First-principles data

r2SCAN+rVV10 on rescaled rev-vdW-DF2 geometries run on H out-diffusion at the ferromagnetic Co(0001) surface, adsorbed hydrogen at 14.7 atoms per nm² (7 per cell), only the most loosely bound atom below the surface, moving from its most favorable site between 2.15 and 4.3 Å deep to the most favorable one at most 2.15 Å deep (remark: not checked against measurements) finished: Ea (overall, without ZPE) = 0.73 eV
ωB97M-V/SMD//B3LYP-D4 run on transformation of S(O)2(OH)(OOH) plus GeH4 into H2SO4 plus GeH3(OH) under aqueous conditions, undissociated species, c = 1 mol/L, pure H2O as implicit solvent only (remark: checked against only a few measurements) finished: change in Gibbs energy on reaction at 25 °C = -378.2 kJ mol⁻¹, reaction electronic energy = -383.9 kJ mol⁻¹
HSE06//r2SCAN+rVV10 run on a single In adatom on bare α-quartz SiO2(0001), closed by siloxane bridges (remark: the same calculation in r2SCAN+rVV10 missed its lab check on barriers) finished: lowest hopping diffusion barrier = 0.021 eV
r2SCAN+rVV10 run on bilayer of GaSe-type Ga2SeTe (Se-Ga-Ga-Te from the bottom) sliding from AbbA BaaB to AbbA CbbC stacking, stacking listed bottom to top, anions in uppercase (remark: not checked against measurements) finished: barrier to slide out of AbbA CbbC stacking = 14.84 meV per unit cell
RPBE//r2SCAN+rVV10 run on O/InP(110) with 24.5 O atoms nm⁻² adsorbed on the originally clean surface, removal of one surface atom as PO(g), cell area 1.47 nm² (remark: not checked against measurements; a rebuilt layer, which a real surface needn't reach; an upper bound) finished: energy required for removal at the least strongly held site found, any ligands being taken from the surface = 6.60 eV
HSE06 ΔSCF run on nitrided SiO2 on the polar faces of 4H-SiC, N atom (bonded to 1 H at 1.02 Å and 3 Si at 1.87 to 1.94 Å; bonded to the added H; 1.0 Å into the 4H-SiC from the interface at the C face (000-1) of 4H-SiC) at interstitial H (charge +1; at the interface at the C face (000-1) of 4H-SiC) in a stack (remark: atoms' shifts narrowly missed their lab check; one small model of the interface) finished: N 1s BE (vs. 4H-SiC VBM, calibrated to one measured line) = 398.77 eV
DD-PBE0 on HSE06 geometries run on monoclinic gallium oxide, Sr at the Ga position, charge +2, spin 3/2, on the Ga site with 6 O at a mean 2.00 Å, about Cs symmetry, nucleus: Ga with 4 O at 1.83 to 1.92 Å, 4.67 Å from the atom with the most spin, mean of 2 alike (remark: a lower, rearranged state exists; a state with opposed spins is lower; the ground state is unsure; the isotropic part lacks core polarization) finished: gallium-69 contact hyperfine constant = -15.8 MHz, dipolar hyperfine coupling T(⁶⁹Ga) (A∥ = A_iso + 2T) = 0.23 MHz
DFT (r2SCAN) run on scandium trialuminide (space group Pm-3m), Re at the Al position, chemical potentials bounded by the elemental phases or spontaneous vacancy formation, competing compounds not considered (remark: not checked against measurements) finished: dissolution energy of Re from bulk Re (Al-rich) = 0.46 eV, dissolution energy of Re from bulk Re (Sc-rich) = -0.19 eV